r²SCAN+rVV10 run on ferroelectric o-phase (Pca21) Hf0.5Zr0.5O2 (001) layer between two grounded W (110) contacts, 8 cation planes thick, ordered alloy, bcc W strained to fit the film, single domain, polarization counted from cubic fluorite, with Sn in place of all the outermost cations at its top interface, polarized away from the top interface, at the interface that the polarization points toward (remark: not checked against measurements; an interface reacted) finished: areal density of contacts from the film's Hf to the electrode's W = 13.9 per nm², shortest length of contacts from the film's Hf to the electrode's W = 2.87 Å, mean length of contacts from the film's Hf to the electrode's W = 3.26 Å